| formula | symmetry | method | real dielectric function ε1(633 nm) | imaginary permittivity ε″ at 633 nm |
|---|---|---|---|---|
| Y8CP3S4 | R-3m | r²SCAN | 4.8 | 1.9 |